Task: estimate the r2SCAN with HSE06 band edges result for an interstitial Cu atom in HfO2 (Pca2_1) (remark: a lower state may be missing; less sure for a partly filled d or f shell; the carriers may be the host's own; a charge may not be stable; the host's gap may be too narrow).
Answer: (3+/2+) defect level above the top of the valence band 0.66 eV and (3+/2+) defect level below the bottom of the conduction band 5.42 eV